DFT results

Compound, Symmetry, Case, Functional, Remark, Surface energy γ [J/m^2]
TlReO4, Pbcn, (011) surface, r²SCAN+rVV10, perhaps lowered by a distortion, 0.27